Simulation summary

Task: estimate the B3LYP-D4/C-PCM with no outer waters result for aqueous-phase [Ga(C2H7NO)(C2H8NO)(OH)(H2O)2]3+ (octahedral, singlet, ligand bound by 2 alcohol OH and 1 amine N, protonated at amine N and coordinated alcohol O ×2; ligand, in any protonation state: ethanolamine).
Answer: Ga–N(amine) bond length 2.037 angstrom, shortest bond length from Ga to the ligand's alcohol OH 2.073 Å, longest bond length from Ga to the ligand's alcohol OH 2.085 Å, Ga–OH bond length 1.862 angstrom, shortest Ga–O_w bond distance 2.043 angstrom and maximum Ga–O distance to coordinated water 2.078 angstrom